Calculated properties

According to LDA on r2SCAN+rVV10 geometries, a free-standing (010) film of 6 cation layers cut from polar orthorhombic (Pca21) HfO2 (polar axis c, 2×1 cell, bare, doped with 2 La for Hf and 1 O vacancy per 53 Å² cell, dopants in the outermost cation layer at the face with the higher vacuum level before doping) (remark: the same calculation in r2SCAN+rVV10 missed its lab check; includes a lasting rearrangement of the host; includes the doped film's leaving its phase with the dopants in the middle) has a segregation energy E_seg relative to the centre of the film (negative if favourable) of -0.377 eV per La. According to DFT (r2SCAN), the Li–Fe complex (Li_Ga–Fe_Ga) in GaN (gallium mononitride) (charge -2, Cs symmetry, local vibrational mode: the 8th highest of 9, in a phonon gap) (remark: its lab check passed, but had no case like this) has a harmonic vibrational frequency of 420 cm⁻¹, a harmonic wavenumber ν̃ of the ⁶Li-labeled defect (⁶Li replacing ⁷Li) of 429 cm⁻¹ and a harmonic LVM frequency for ¹⁵N instead of ¹⁴N at one nitrogen located 2.05 Å from the defect lithium of 417 cm⁻¹. At the r2SCAN+rVV10//rev-vdW-DF2 level, H2O adsorbed on Mo(321) precovered with 10.8 F per nm² (1.11 nm² cell) (remark: the same calculation in rev-vdW-DF2 missed its lab check on clean surfaces; it binds differently on the clean surface) shows a coverage-induced change in adsorption energy from the clean surface (positive if weaker) of 0.39 eV. According to HISS + one-dimensional multiphonon theory with HSE06 coupling, B on C's site next to a vacancy of C in 4H-SiC [P63mc] (on the quasi-cubic site of C and the quasi-cubic site of C, net spin 1 μB at charge 0 and 0 μB at charge -1) (remark: such values missed their lab check badly, and real capture can be far faster) has a direct multiphonon-emission cross section for conduction-band electron capture at 300 K, q = 0 of 1.3e-17 cm².